V2PdSi2 (space group Immm)
functional: r2SCAN+SOC
V/N: 13.6 Å³ per atom

Hf2TiSe6 (space group R-3), (0001)-plane biaxial strain: +1.5%
functional: r2SCAN+D3(BJ)
V/N: 24.7 Å³ per atom